{"compound": "tetragonal Co2HfSiB", "space_group": "I4mm, no. 107", "method": "r2SCAN meta-GGA", "first-neighbor distance r(Co–B) [Å]": 2.07, "first-neighbor distance r(Si–B) [Å]": 2.14, "first-neighbor distance r(Hf–B) [Å]": 2.73}
{"compound": "tetragonal Rh9CoV2", "space_group": "P4/mmm, no. 123", "method": "r2SCAN meta-GGA", "first-neighbor distance r(V–Rh) [Å]": 2.61, "distance between nearest rhodium atoms [Å]": 2.65, "first-neighbor distance r(Co–Rh) [Å]": 2.67}